Computed values

Formula & Symmetry & Method & Remark & Mixing energy relative to Mg2C and Be2C in the Fm-3m structure [meV atom⁻¹] \\
\hline
Be7MgC4 & P-43m & PBEsol+D3(BJ) & doubtful: it includes the strain energy of another functional's geometry & 151.5 \\